formula	symmetry	functional	bulk modulus K [GPa]
hexagonal Co-Cu compound CoCu	P6_3/mmc, hexagonal	SevenNet-0 (machine-learned potential)	147
tetragonal potassium strontium calcium phosphide (K5SrCaP3)	I-4m2, tetragonal	DFT-PBE	21
monoclinic ordered SnPb3Se2.5TeS0.5	Pm, monoclinic	PET-OMat-S (machine-learned potential)	32
orthorhombic ordered ZnTe0.5Se0.5	Pmc2_1, orthorhombic	DFT-PBEsol	57